compound  symmetry  system  functional  maximum host-atom displacement Δr$_{max}$ [angstrom]
ScAl$_3$C$_3$  P6$_3$/mmc  neutral $\mathrm{Al_{i}}$, 42-atom cell  DFT-r2SCAN  0.390
MgHgSeTe  R3m  neutral H interstitial, 28-atom cell  DFT-r2SCAN  0.565
fluorite-type SrCl2  Fm-3m  neutral H interstitial, 24-atom cell  DFT-r2SCAN  0.010
Ba$_3$SrSi$_8$  R32  neutral $\mathrm{H_{i}}$, 24-atom cell  DFT-PBEsol  0.255